Calculations on AgS (Cmcm) with GGA-PBE yield a density of 5.16 g/cm3, an E_compound − E_competing phases of 31 meV/atom, an E_coh of 2.81 eV atom⁻¹ and a D(EF) of 0.34 per eV per atom.